{"formula": "[Zr(C6H10NO4)(OH)(H2O)2] in aqueous solution", "case": "capped octahedral, singlet, ligand bound by 2 alcohol O, 1 amine N and 1 carboxyl O; ligand, in any protonation state: bicinate", "xc": "ωB97M-V/SMD//B3LYP-D4 with no outer waters", "intrinsic atomic orbital partial charge on zirconium [e]": 1.68, "intrinsic atomic orbital charge on the bicinate ligand [e]": -1.45, "average H2O ligand charge (IAO) [e]": 0.16, "IAO partial charge of the OH ligand [e]": -0.54, "net atomic charge of the most positive H from IAO population analysis [e]": 0.433}